With CCSD(T)//ωB97X-D3(BJ), we obtain for ion-pair production in the gas phase (e + LaCl₃(CO) → CO⁺ + LaCl₃⁻ + e) (remark: not checked against measurements) a thermodynamic energy threshold E_thr at 0 K of 12.98 eV.

Calculations on In adatom on a freestanding 1T-phase SnSe₂ monolayer with dielectric-dependent range-separated hybrid r2SCAN yield a thermodynamically stable charge state with the Fermi level at mid-gap of 1 e, a highest stable charge state of 1 e and a minimum stable defect charge q_min of 0.00 e.

With rev-vdW-DF2, we obtain for a heterobilayer of ZrSSe over SnSe₂, stacked AbC BaC, with atomic planes S, Zr, Se from the bottom up in the upper layer (stacking sequence read from the bottom up, capital letters denote anions, lattice-matched by strain) (remark: not checked against measurements) an electrostatic potential difference (vacuum above minus vacuum below) of -101.5 mV, a rigid-layer shear (C) mode frequency of 15.6 cm-1 and a rigid-layer breathing mode frequency of 31.7 cm-1.

With rev-vdW-DF2, we obtain for Rh(hfac)(CO)2 adsorbed on Rh(211) precovered with 5.6 CH3 per nm² (1.78 nm² cell, hfac: hexafluoroacetylacetonate) a q_ads (Bader) of -1.00 e, a ΔΦ_ads of 0.71 eV and a highest-frequency harmonic mode of the adsorbate of 2961 cm-1.